Formula	System	Method	Remark	Binding energy Eb of the carbon 1s level with respect to the vacuum level of the surface without adsorbates (calibrated to one measured line) [eV]
hydroxyl-covered monoclinic HfO2(001) with a bridging OH density of 7.6 × 10¹⁴ cm⁻²	C atom (bonded to 3 H and C; 4.4 Å above the adsorbate-free surface's top heavy atom) of intact adsorbed acetylacetone (enol), coverage 0.95 per nm²	r2SCAN ΔSCF on r2SCAN+rVV10 geometries	its lab check passed, but had no case like this; at best metastable, as a reacted form is lower	290.94